joséite-B (Bi4Te2S) by DFT (LDA) → volume 31.1 Å³ per atom
CoRhPt4 in Cmmm, 1 + 1 superlattice by PET-OMat-S (machine-learned potential) → volume 14.7 Å³ per atom
Ti2RuIr in Fm-3m by DFT-PBEsol → volume 14.3 Å³ per atom
Hf4Os2Al3In3 in P-6m2, superlattice with a 1 + 1 repeat by DFT-HSE06 → volume 18.3 Å³ per atom
NbPd in P4/nmm by DFT-PBEsol → volume 16.2 Å³ per atom
CaPbTl2Se2Br2 in R3m, superlattice with a 2 + 2 repeat by rev-vdW-DF2 → volume 32.0 Å³ per atom
Ga2PSb in Cm by PET-OMAD-S (machine-learned potential) → volume 24.0 Å³ per atom
Y3PTe2 in P-3m1 by DFT-PBEsol → volume 26.0 Å³ per atom